formula  symmetry  method  result
B3 aluminium phosphide  -  r²SCAN+D3(BJ)  volume 20.3 Å³/atom
CaMg2As2  P-3m1  DFT-PBEsol  CBM effective mass 0.36 mₑ